First-principles data

crystal & system & theory & remark & result \\
\hline
B4 ZnO & As_{O}, charge 0, spin 1/2, about Cs symmetry, nucleus: As with 4 Zn at 2.33 to 2.35 Å, part of the defect and with the most spin & DD-PBE0 on HSE06 geometries & - & quadrupole coupling eQVzz/h of ⁷⁵As 264 MHz; net spin on the atom (in its Voronoi cell) 0.528 electrons \\
tetragonal P42/nmc phase of ZrO2 with Sn on 3.12% of the cation sublattice and charge-uncompensated vacancies on 3.12% of the O sublattice & zero pressure, one Zr31SnO62 SQS & LDA & the same calculation in r2SCAN+rVV10 missed its lab check & mean static permittivity (at fixed strain) 39.6; lowest principal static permittivity (at fixed strain) 22.3; middle principal static permittivity (at fixed strain) 45.9; highest principal static permittivity (at fixed strain) 50.5 \\
Sc at the Rh Σ11 (113) symmetric tilt GB with [1-10] tilt axis (fcc) & most stable site, solute coverage of 1 atom per 0.84 nm² & r2SCAN & - & shortest Sc-Rh distance from the solute 2.70 Å; Bader charge of the Sc solute 1.60 e; Voronoi volume of the Sc solute 15.0 Å³ \\
near-interface Si dangling bond with three C back-bonds at Al2O3/4H-SiC(0001) & 0.8 Å into the 4H-SiC from interface 1, the Si face, (0001), of 4H-SiC against Al2O3, total charge +1, reaction: Si-H + H in a bond of the channel → bare Si + H2 & HSE06 & one path at one site in one model; an end point may not be fully relaxed; more than one step, with one saddle converged; the path dips below its end; this method missed its lab check & reverse barrier 0.48 eV \\
amorphous In-Ga-Zn oxide (In:Ga:Zn = 1:1:2) & In atom (bonded to 6 O at 2.12 to 2.28 Å), defect-free, quenched sample 2 & HSE06 on r²SCAN geometries & such values missed their lab check, which had only other elements; a learned potential made the glass; the sign means little, as η is near 1 & quadrupole coupling C_Q of ¹¹⁵In 142 MHz \\
CHF3/monolayer MoS2, freestanding & adsorbed without dissociation, 0.72/nm² & r²SCAN+rVV10 & - & net Bader charge on the adsorbate -0.02 e; vacuum level shift on adsorption 0.21 eV \\
NH2 adsorbed on Ru(0001) precovered with 0.6 cymene per nm² & 1.59 nm² cell, cymene: p-cymene & rev-vdW-DF2 & this method missed its lab check on clean surfaces & formation energy (against NH3(g) and H2(g)) -0.68 eV \\
Al(C2H5)3Cl(a) + Cu(a) → Al(C2H5)2Cl(a) + Cu(C2H5)(a) on θ-CuAl2(001) (Al-terminated) & - & rev-vdW-DF2 & this method missed its lab check; the surface itself rearranges; the path may rise further; only an estimate, as no saddle converged & activation barrier from the separately adsorbed reactants 0.41 eV \\
intermediate in the aqueous oxidation of the Ge-Si bond of Ge(SiH3)(OH)2-SiH3 (a cluster model of SiGe) by peracetic acid with HF & 3 further explicit waters, etchant at 1 mol/L, its parts already together, multistep oxidation; at this point: with the bond whole & ωB97M-V/SMD//B3LYP-D4 & - & Ge-Si Wiberg bond order (bond to the leaving group) 0.83; intrinsic atomic orbital charge on the central Ge 0.77 e; intrinsic atomic orbital charge on the leaving Si 0.58 e \\
fluorinated α-Al2O3(0001), with 15.3 F per nm² & ligand transfer F* + SiCl3(CH3) → Cl* + SiFCl2(CH3), which hands Cl to a top Al atom (originally bonded to 3 O and 3 F), 1.37 nm² cell & HSE06-D3(BJ)//r²SCAN+rVV10 & r2SCAN+rVV10 missed its lab check on barriers; a higher saddle may lie on the way; a surface atom is also pulled from its site & activation barrier (from the adsorbed state) 3.12 eV; transition-state energy (relative to the separated reactants) 2.67 eV; reverse barrier (from the adsorbed products) 1.05 eV; overall barrier (largest rise from any state to a later one, desorption included) 3.12 eV \\
c-Si & Nb_{Si}, charge 0, spin 1/2, about D2d symmetry, nucleus: Si with 3 Si at 2.34 to 2.35 Å and 1 Nb at 2.51 Å, 2.51 Å from the atom with the most spin, mean of 4 alike & HSE06 & the isotropic part lacks core polarization & isotropic ²⁹Si hyperfine coupling a 31.8 MHz; axial ²⁹Si hyperfine coupling b (A∥ = a + 2b) 1.50 MHz \\
Zn on Au(111) in pseudomorphic registry & 3 ML film & r²SCAN+rVV10 & - & work function 4.54 eV; shortest distance from the first layer to substrate Au 2.68 Å; Bader charge per atom of the first layer 0.26 e; magnitude of the top layer's Hirshfeld spin moment per atom 0.00 μB \\